gaseous F2, name: fluorine / ωB97M-V//ωB97X-D3(BJ) / proportion of F 2p character in the MO containing the added electron in the highly elongated anion 99 % / root-mean-square radius of the extra electron's orbital in the much stretched anion 0.8 Å